DFT results

1. Au on Si's site with added H near the interface of Si4O5N2 on Si(001), 3.4 Å into the Si from interface 1: HISS (remark: one site in one model; one charge is only metastable; not checked against measurements) ε(-1/-2) − E_VBM, Si 1.53 eV